KNaBa$_{2}$Br$_{6}$ (R3, rhombohedral); DFT-PBEsol; effective mass of electrons: 0.37 mₑ
KScPo$_{2}$ (P6$_{3}$/mmc, hexagonal); SCAN+rVV10; ΔE$_{f}$: -1.1 eV/atom
LaNiCuGa (R3m, rhombohedral); vdW-DF-cx; calculated E$_{g}$: 0.0 eV
double perovskite cesium sodium indium chloride; TM; ΔE$_{f}$: -1.8 eV/atom
Ti$_{3}$Rh (Pm$\bar{3}$n, cubic), constrained to the Ti$_{3}$Au lattice; HISS; calculated E$_{g}$: 0.0 eV
WMoSn (I4/mmm, tetragonal), at 4.5 GPa; DFT-HSE06 (remark: without LO-TO splitting); maximum zone-center phonon frequency (no LO-TO splitting): 272 cm^-1
ZnAlPS (R3m); DFT-HSE06; calculated E$_{g}$: 3.0 eV
Cs$_{2}$SrCdCl$_{6}$ (Fm$\bar{3}$m, cubic); r2SCAN+D3(BJ) (remark: doubtful: it includes the strain energy of another functional's geometry); ΔE$_{f}$: -2.3 eV/atom